According to HSE, Hf$_3$VO$_8$ (Immm) (remark: doubtful: the cell and its end members may not have kept one structure) has an excess enthalpy over a mechanical mixture of P42/mnm VO$_2$ and P42/mnm HfO$_2$ of 35.21 meV/atom.